BeAu2HfTe4 in P-42m, no. 111, Ta-on-Hf substitution (TaHf); the study of a defect in HSE06 (with r2SCAN's lattice and size correction); Ta donor level below the conduction band minimum (HSE06): 0.51 eV; deepest defect energy level above the VBM or below the CBM, whichever is closer (DFT-HSE06): 0.51 eV